Within GGA-PBE, WMoO6 (Pmma) (-2% biaxial strain in the (100) plane) is found to have a unit cell dimension a of 7.559 Å, a lattice parameter b of 7.388 Å, a unit-cell edge length c of 3.986 Å, a density ρ of 5.607 g/cm^3, a mean NN distance of 1.815 Å and a minimum distance from O to its nearest neighbors of 1.717 Å.